Computed values

crystal & space group & case & functional & remark & result & expt. \\
\hline
KNaAl2Te4 & I422 & - & PBEsol & - & static permittivity 16 & - \\
Cu-Al compound Cu$_{4}$Al$_{3}$ & R-3m & - & PBEsol & - & lowest optical phonon at the zone centre (negative if imaginary) 61.43 cm⁻¹ & - \\
indium phosphide (InP) & - & (1 1 0) slab, t$_{film}$ = 18.7 Å & PBEsol & - & ionization potential 5.2 eV & ionisation energy = 5.69 eV ((110) face, photothreshold) \\
vanadium tin hydride (VSnH) & P-6m2 & - & MACE-MPA-0 (machine-learned potential) & doubtful: it relaxed to a cell whose proportions differ from the given one's by over 8% & energy of formation -0.1 eV per atom & - \\